* amorphous InGaZnO4, O atom (bonded to 1 In, 1 Ga and 1 Zn; 3.03 Å from the defect) at an O vacancy holding one H (charge +1; as H on metal; the missing O was bonded to 1 In and 3 Zn; nearest metals Zn at 1.9 Å, Zn at 2.0 Å, In at 2.0 Å, Zn at 2.8 Å and Zn at 3.3 Å): r2SCAN (remark: such values missed their lab check; a learned potential made the glass; includes a lasting rearrangement of the glass) ¹⁷O C_Q 4.23 MHz, EFG asymmetry parameter η 0.80
* amorphous phase of In-Ga-Zn-O with 1:3:6 cation stoichiometry, O atom (bonded to 1 Ga and 3 Zn; 1.57 Å from the defect) at an O vacancy (charge +2; the missing O was bonded to 1 Ga and 3 Zn; nearest metals Zn at 2.1 Å, Ga at 2.3 Å, Zn at 2.5 Å, Zn at 2.6 Å and Zn at 3.1 Å): HSE06 on r2SCAN geometries (remark: such values missed their lab check; a learned potential made the glass; includes a lasting rearrangement of the glass) ¹⁷O C_Q 3.01 MHz
* amorphous In-Zn-O with In:Zn = 2:1, O atom (bonded to 4 In at 2.16 to 2.41 Å), quenched sample no. 2, free of defects: HSE06 on r2SCAN geometries (remark: such values missed their lab check; a learned potential made the glass; the sign means little, as η is near 1) ¹⁷O C_Q 2.34 MHz
* amorphous In-Ga-O with In:Ga = 3:1, O atom (bonded to 1 In and 2 Ga; 2.91 Å from the defect) at an O vacancy holding one H (charge -1; as H on metal; the missing O was bonded to 4 In; nearest metals Ga at 1.6 Å, In at 2.2 Å, In at 2.3 Å, In at 2.6 Å and In at 3.7 Å): r2SCAN (remark: such values missed their lab check; a learned potential made the glass; it may ionize in a larger cell; metals trap two of the electrons, and in HSE06 such forms are almost never as stable as charge +1) ¹⁷O C_Q 4.63 MHz, EFG asymmetry parameter η 0.15
* amorphous In-Ga-O with In:Ga = 1:5, O atom (bonded to 3 Ga; to 1 In and 3 Ga without the defect; 3.47 Å from the defect) at interstitial H (charge +1; as a hydroxyl; nearest metals Ga at 2.3 Å, Ga at 2.4 Å, Ga at 2.5 Å, Ga at 2.8 Å and Ga at 3.4 Å): LAK on r2SCAN geometries (remark: such values missed their lab check; a learned potential made the glass; includes a lasting rearrangement of the glass; the sign means little, as η is near 1) ¹⁷O C_Q -1.97 MHz
* amorphous In-Ga-O with In:Ga = 1:1, O atom (bonded to 1 In and 2 Ga; 2.90 Å from the defect) at an O vacancy (charge 0; the missing O was bonded to 2 In and 1 Ga; nearest metals Ga at 1.7 Å, In at 1.9 Å, In at 2.0 Å, Ga at 3.7 Å and In at 3.7 Å): HSE06 on r2SCAN geometries (remark: such values missed their lab check; a learned potential made the glass; the structure isn't a minimum in HSE06) ¹⁷O C_Q 5.91 MHz
* amorphous In-Ga-Zn oxide (In:Ga:Zn = 2:1:2), O atom (bonded to 3 In and 1 Zn; 3.19 Å from the defect) at an O vacancy (charge 0; the missing O was bonded to 2 In and 2 Zn; nearest metals In at 2.0 Å, In at 2.2 Å, Zn at 2.6 Å, Zn at 3.1 Å and In at 3.7 Å): HSE06 on r2SCAN geometries (remark: such values missed their lab check; a learned potential made the glass; it may ionize in a larger cell) ¹⁷O C_Q -3.97 MHz
* amorphous phase of In-Ga-Zn-O with 3:1:2 cation stoichiometry, O atom (bonded to 1 In, 1 Ga and 2 Zn; 2.79 Å from the defect) at an O vacancy (charge +2; the missing O was bonded to 1 In and 3 Zn; nearest metals Zn at 2.2 Å, In at 2.3 Å, Zn at 2.5 Å, Zn at 2.5 Å and Zn at 3.4 Å): LAK on r2SCAN geometries (remark: such values missed their lab check; a learned potential made the glass) ¹⁷O C_Q 2.21 MHz
* amorphous phase of In-Ga-Zn-O with 1:1:2 cation stoichiometry, O atom (bonded to 2 In and 2 Zn; 3.88 Å from the defect) at interstitial H (charge +1; as a hydroxyl; nearest metals Zn at 2.3 Å, Ga at 2.4 Å, Ga at 2.7 Å, Zn at 2.9 Å and Zn at 3.1 Å): r2SCAN (remark: such values missed their lab check; a learned potential made the glass; includes a lasting rearrangement of the glass) ¹⁷O C_Q -1.74 MHz, EFG asymmetry parameter η 0.77
* amorphous In-Zn-O with In:Zn = 1:3, O atom (bonded to 4 Zn at 1.92 to 2.01 Å), quenched sample no. 1, free of defects: HSE06 on r2SCAN geometries (remark: such values missed their lab check; a learned potential made the glass) ¹⁷O C_Q 1.64 MHz
* amorphous phase of In-Ga-Zn-O with 4:1:1 cation stoichiometry, O atom (bonded to 2 In and 2 Zn; to 2 In and 1 Zn without the defect; 3.65 Å from the defect) at an O vacancy holding one H (charge -1; as H on metal; the missing O was bonded to 4 In; nearest metals Ga at 1.7 Å, In at 1.7 Å, In at 1.8 Å, In at 3.2 Å and Zn at 3.6 Å): HSE06 on r2SCAN geometries (remark: such values missed their lab check; a learned potential made the glass; it may ionize in a larger cell; metals trap two of the electrons, and in HSE06 such forms are almost never as stable as charge +1) ¹⁷O C_Q 4.44 MHz
* amorphous phase of In-Ga-Zn-O with 1:1:4 cation stoichiometry, O atom (neighbours Ga at 1.84 Å (which has 3 O), Ga at 1.89 Å (4 O), In at 2.14 Å (2 O); 3.08 Å from the defect) at an O vacancy holding one H (charge -1; as H on metal; the missing O was bonded to 1 Ga and 2 Zn; nearest metals Ga at 1.9 Å, Zn at 2.0 Å, Zn at 2.5 Å, Zn at 3.5 Å and Zn at 3.6 Å): r2SCAN (remark: such values missed their lab check; a learned potential made the glass; metals trap two of the electrons, and in HSE06 such forms are almost never as stable as charge +1; includes a lasting rearrangement of the glass) ¹⁷O C_Q 4.27 MHz, EFG asymmetry parameter η 0.70
* amorphous In-Zn-O with In:Zn = 1:1, O atom (bonded to 2 In and 2 Zn; to 3 In and 1 Zn without the defect; 2.50 Å from the defect) at an O vacancy (charge 0; the missing O was bonded to 2 In and 1 Zn; nearest metals Zn at 1.7 Å, In at 1.7 Å, In at 2.1 Å, In at 3.2 Å and In at 3.4 Å): HSE06 on r2SCAN geometries (remark: such values missed their lab check; a learned potential made the glass) ¹⁷O C_Q 2.91 MHz
* amorphous In2O3, O atom (bonded to 4 In at 2.02 to 2.36 Å), quenched sample no. 4, free of defects: LAK on r2SCAN geometries (remark: such values missed their lab check; a learned potential made the glass) ¹⁷O C_Q 1.71 MHz
* amorphous In-Ga-Zn oxide (In:Ga:Zn = 4:2:3), O atom (bonded to 2 In and 2 Zn; 2.76 Å from the defect) at interstitial H (charge -1; as H on metal; nearest metals In at 1.8 Å, Zn at 2.3 Å, In at 2.8 Å, Zn at 3.0 Å and Zn at 3.1 Å): HSE06 on r2SCAN geometries (remark: such values missed their lab check; a learned potential made the glass; usually not the lowest form at this charge) ¹⁷O C_Q 2.63 MHz
* amorphous In-Ga-Zn oxide (In:Ga:Zn = 2:2:1), O atom (bonded to 2 Ga and 1 Zn; 3.71 Å from the defect) at interstitial H (charge -1; as H on metal; nearest metals In at 1.8 Å, Ga at 2.7 Å, In at 2.9 Å, Ga at 3.3 Å and Ga at 3.7 Å): HSE06 on r2SCAN geometries (remark: such values missed their lab check; a learned potential made the glass; usually not the lowest form at this charge; includes a lasting rearrangement of the glass) ¹⁷O C_Q 5.71 MHz